Calculated properties

Task: estimate the AM05 result for face-centered cubic platinum.
Answer: near-Fermi-level density of states (DOS, window half-width ≈ 0.4 eV) 1.562 states/eV per atom

Task: estimate the r²SCAN-L result for BaIr₂BAs (#107).
Answer: atomic volume 19.6 Å³ per atom

Q: What does DFT-PBEsol give for NaSr₂LaTe₄ (#10)?
A: The min. optical phonon freq. at Γ (imag. as negative) is 44.46 cm-1.

Task: estimate the DFT-r2SCAN result for Cd₂SiTe₄ (#121).
Answer: average electron effective mass 0.19 mₑ

Q: What does MACE-MPA-0 (machine-learned potential) give for Ba₂AuTlO₄ (#123)?
A: The atomic volume is 20.4 Å³ per atom.

Task: estimate the DFT-PBEsol result for Ti₄PtPd (#123).
Answer: atomic volume 15.5 Å³ per atom

Q: What does DFT-PBEsol give for Y₂Ga₃N₅ (#44) (remark: without LO-TO splitting)?
A: The ω_max(Γ) is 728 cm-1.

Q: What does r²SCAN+SOC give for Mo₂Ge (#129)?
A: The atomic volume is 15.6 Å³ per atom.

Task: estimate the DFT-PBEsol result for Au3Cu (Pm-3m) (+2% biaxial strain in the (110) plane) (remark: doubtful: the k-mesh, or the interpolation on it, may be too coarse).
Answer: near-Fermi-level density of states (DOS, window half-width ≈ 0.2 eV) 0.323 states/eV per atom and average v_F 8.306 10⁵ m/s

Task: estimate the MACE-MPA-0 (machine-learned potential) result for La2PtCu (Amm2) (-3.6% biaxial strain in the (100) plane, other dimensions held).
Answer: min. optical phonon freq. at Γ (imag. as negative) 68.50 cm-1

Q: What does DFT-r2SCAN give for In₅NAs₃Sb (#160)?
A: The min. optical phonon freq. at Γ (imag. as negative) is 28.03 cm-1.

Task: estimate the DFT-PBEsol result for Mn₂InP₂ (#65) (remark: not the ground state).
Answer: volumetric mass density 5.801 g/cm³, average distance from each atom to its closest neighbor 2.430 Å, lattice parameter along the a axis 3.760 Å, cell length b 15.81 Å, lattice parameter c 2.761 Å and average P-site bond length (2 nearest neighbors) 2.347 Å